With ωB97M-V/SMD//B3LYP-D4, we obtain for the first transition state in the aqueous cleavage of the Sn-O bond of Sn(OH)3-OSn(OH)3 (a cluster model of SnO2) by HF2⁻ with NH4⁺ (3 further explicit waters, etchant at 1 mol/L, its parts already together, a path on which the metal first binds the new group; at this point: Sn-F forms and H transfer) a WBI(Sn–F, forming) of 0.14.